DFT results

Rb4Ac3BiS8 in R-3m by r2SCAN shifted to the HSE06 gap+SOC → refractive index for 589 nm light polarised normal to the c axis 2.48, index of refraction along c at a wavelength of 589 nm 2.30